Simulation summary

Mo (411) surface by DFT-r2SCAN => γ_surf 3.34 J/m2; vs lab value: Mo (bcc, Im-3m): mean surface energy 2.2 J/m²
LiGeAsO5 (P-1) by DFT-HSE06 => calculated bandgap energy 5.18 eV
NaSnS2 (R-3m) by r²SCAN+rVV10 => G 28 GPa, Young modulus 70 GPa
Bi2Te3 (C2/m) by optB86b-vdW => formation energy from the elements -0.16 eV per atom; vs lab value: Bi2Te3 (R-3m): formation enthalpy -77.4 kJ/mol (298 K)